First-principles data

Crystal & Symmetry & Functional & Remark & Result \\
\hline
SrMn2O6 & P-31m & r²SCAN+U & - & Fermi-level density of states 0.43 per eV per atom \\
hexagonal NdCdTl & P63/mmc & DFT (r2SCAN) & - & net spin magnetic moment with spin-orbit coupling, excluding 4f moments 0.13 μB per formula unit \\
tetragonal VNiCuZn & P4mm & DFT (r2SCAN) & - & max. atomic-sphere spin moment ms 1.02 μ_B \\
tetragonal Pr2Pd2Pb & P4/mbm & DFT (r2SCAN) & - & Im ε_inter at ħω = 0.5 eV 75; Im ε_inter at ħω = 0.75 eV 38; Im ε_inter at ħω = 1 eV 31; Im ε_inter at ħω = 1.25 eV 21; Im ε_inter at ħω = 1.5 eV 21; Im ε_inter at ħω = 2 eV 15 \\
triclinic CaSc2VO6 & P1 & r²SCAN+U shifted to the HSE06 gap & - & direct absorption onset at α = 1 μm⁻¹ 3.13 eV; theoretical optical absorption onset relative to Eg 0.09 eV; direct absorption onset at α = 10 μm⁻¹ 4.70 eV; α_direct at λ = 589 nm 0.00 per μm; photovoltaic efficiency limit of a 0.5 μm film from direct optical transitions 1.8 % \\
orthorhombic Cm(CN2)F & Cmcm & DFT (r2SCAN) & - & net magnetisation 0.00 μB per formula unit \\
Sc2ZrN2 & R-3m & DFT (r2SCAN) & - & R(450 nm) 46 %; R(550 nm) 51 %; R(633 nm) 54 %; R(650 nm) 56 % \\
tetragonal ordered YCu2Sn0.5Ge1.5 & P-4m2 & DFT (r2SCAN) & - & cell volume per atom 18 A^3/atom \\
orthorhombic BaAuInGa2 & Imm2 & DFT (r2SCAN) & - & real part of the dielectric function at 633 nm -6.7; imaginary part of the dielectric function at 633 nm 16 \\
tetragonal Sc2TaIr9 & P4/mmm & DFT (r2SCAN) & - & average Bader volume per Sc atom 8.7 Å3; average Bader volume per Ta atom 10.9 Å3; average Bader volume per Ir atom 16.8 Å3 \\
tetragonal Ti2VIr2CuAl2 & P-4m2 & DFT (r2SCAN) & - & D(EF) with spin-orbit interaction 0.23 per eV per atom; cohesive energy with SOC 5.54 eV/atom \\
tetragonal Ca14LaMg & P4/mmm & DFT (r2SCAN) & - & 5d-projected electron count per La site in the occupied bands 3.1; lanthanum 5d band centre (filled states only, Fermi level at zero) -0.77 eV; 4f-projected electron count per La site in the occupied bands 0.038 \\
BaAl4Te7 & Pc & r²SCAN+rVV10 & - & density-of-states mass of conduction electrons 0.53 mₑ; effective DOS Nc (T = 300 K) 9.7e+18 cm⁻³; splitting between the lowest and second-lowest conduction bands 0.18 eV; effective hole mass 1.5 mₑ; density-of-states mass md* for holes 1.9 mₑ; effective DOS Nv (T = 300 K) 6.6e+19 cm⁻³ \\
monoclinic TiNbTe4 & P2/m & r²SCAN+rVV10 & - & second-order elastic constant C46 0.0 GPa \\
monoclinic C6H12CaMnO12 & C2/c & r²SCAN+U+rVV10 & - & formation energy per atom -1.2 eV/atom \\
monoclinic RbAg2PSeS3 & Cm & DFT (r2SCAN) & - & r²SCAN energy gap without spin-orbit interaction 1.40 eV \\
monoclinic K2Mn3F8 & C2/m & r²SCAN+U & - & formation energy per atom -3.0 eV/atom \\
tetragonal InGe2NbO8 & I-4m2 & DFT (r2SCAN) & - & theoretical logarithmic volume derivative of the minimum direct bandgap -2.50 eV; incompressibility K 213 GPa \\
monoclinic C6H6NO6PZn & P21/m & r²SCAN+rVV10 & - & in-plane effective electron mass m*e,∥ 9.5 mₑ; density-of-states mass of conduction electrons 11 mₑ; effective DOS Nc (T = 300 K) 8.9e+20 cm⁻³; splitting between the lowest and second-lowest conduction bands 0.00 eV; effective hole mass 1.9 mₑ; in-plane hole effective mass m*h,∥ 1.3 mₑ \\
rhombohedral Na3Ta3WN8 & R-3m & DFT (r2SCAN) & - & distance between the nearest tungsten and nitrogen atoms 2.04 Å; distance between the nearest tantalum and nitrogen atoms 2.09 Å; distance between the nearest sodium and nitrogen atoms 2.51 Å \\
trigonal Nb3SeI4Cl3 & P3m1 & r²SCAN+rVV10 & - & formation energy per atom -1.1 eV/atom \\
triclinic C11H15N5S & P-1 & r²SCAN+rVV10 shifted to the HSE06 gap & - & RI at 589 nm (52° from the c axis) 1.64; refractive index n at 29° from [010] (λ = 589 nm) 1.79; refractive index at 589 nm for light polarized at 21° to a 1.94 \\
SmScO3 & Pnma & DFT (r2SCAN) & 4f levels left out & hydrostatic pressure coefficient of the energy gap 11.0 meV/GPa; theoretical band gap volume deformation potential -1.94 eV; theoretical logarithmic volume derivative of the minimum direct bandgap -1.94 eV; incompressibility K 177 GPa \\
catamarcaite (Cu6GeWS8) & - & DFT (r2SCAN) & - & main component Vzz of the EFG tensor at Ge -0.24 ×10²¹ V/m²; (Vxx − Vyy)/Vzz at the Ge site 0.00; abs(CQ) for Ge 1.13 MHz; highest Ge NQR frequency 0.188 MHz; main component Vzz of the EFG tensor at W 1.96 ×10²¹ V/m²; (Vxx − Vyy)/Vzz at the W site 0.00 \\